formula	symmetry	system	functional	remark	defect formation energy [eV]
RhAu2Bi4	C2/m	neutral Au-on-Rh antisite, 28-atom cell, from the pure elements	r2SCAN meta-GGA	-	0.55
Al$_3$InP$_3$As	R3m	neutral P vacancy (next to 1 Al and 3 In), 32-atom cell, from the pure elements	GGA-PBEsol	doubtful	2.37
Th3P4-type Pa$_3$As$_4$	-	neutral As vacancy, 28-atom cell, As-rich	SevenNet-0 (machine-learned potential)	-	2.41
Ni$_6$BSi$_2$	P31m	neutral Si vacancy, 27-atom cell, from the pure elements	MS-B86bl	doubtful: it includes the strain energy of another functional's geometry	3.12